First-principles data

Compound	Symmetry	Case	Method	Result
tetragonal Ta3 Tl1	P4/mmm	-	HSE06	DOS within ~0.2 eV of E_F 0.391 states/eV per atom; ⟨v_F⟩ 4.302 10⁵ m/s
orthorhombic Al1 Mo7	Cmmm	-	HSE06	E_f 0.00 eV/atom
tetragonal Br2 Cl4 Cs2 Ru1	I4/mmm	-	MACE-MPA-0 (machine-learned potential)	B_0 8 GPa
C40 TaSi2	P6422	-	PBEsol+SOC	DOS within ~0.2 eV of E_F 0.353 states/eV per atom
orthorhombic Al2 Ga1 P3	Imm2	-	LDA	volume per atom 20.1 A^3/atom
orthorhombic Ca2 O4 Pt1	Pbam	-	PBEsol	B_0 128 GPa
2H-YCuO2	P63/mmc	-0.8% biaxial strain in the (10-10) plane	PBEsol	volume per atom 14.9 A^3/atom
tetragonal Al4 Ir5 Zn1	P4/mmm	-	PET-MAD-S 1.6 (machine-learned potential)	B_0 212 GPa
rhombohedral Cd2 Ti3	R-3m	at the lattice parameters of Ti3Al2	WC	calculated band gap 0.00 eV
tetragonal Cu2 Ir1 Zn1	I4/mmm	-	PBEsol	lowest Γ-point phonon frequency excluding acoustic modes (imaginary reported as negative) 134.2 cm⁻¹; phonon contribution to the basal-plane electrical resistivity at 300 K 10.43 uOhm cm; phonon-limited electrical resistivity ρ_c at 300 K 11.79 uOhm cm; electron-phonon coupling constant λ 0.203; electron MFP at 300 K 10.41 nm
orthorhombic As2 Ba2 Mg1	Cmc21	-	PET-MAD-S 1.6 (machine-learned potential)	lowest Γ-point phonon frequency excluding acoustic modes (imaginary reported as negative) 61.82 cm⁻¹; directionally averaged lattice thermal conductivity κ_L at 300 K 1.828 W/mK; directionally averaged lattice thermal conductivity at 300 K without isotope scattering 1.837 W/mK
tetragonal Ga2 Po1 S4	I4/m	-	PBEsol	lowest Γ-point phonon frequency excluding acoustic modes (imaginary reported as negative) 92.33 cm⁻¹; average high-frequency dielectric constant 7.904; n_avg (long-wavelength limit, mean over directions) 2.811; signed birefringence (n_ε − n_ω) -0.366
CuAlSnS4	I-4	on the lattice of CuAlSnSe4	HSE06	calculated band gap 2.27 eV
hexagonal Si3 Ti2	P63/mmc	-	OFR2	E_f -0.39 eV/atom
tetragonal Ag2 B1 O4 Sc1	I-4	under +3.6% shear between [100] and [001]	PBEsol	lowest Γ-point phonon frequency excluding acoustic modes (imaginary reported as negative) 58.43 cm⁻¹; average high-frequency dielectric constant 5.253; n_avg (long-wavelength limit, mean over directions) 2.292
cubic Li1 Na1 S1	F-43m	-	r2SCAN	a-axis length 6.155 Å; ρ 1.766 g/cm3; mean nearest-neighbour distance 2.665 Å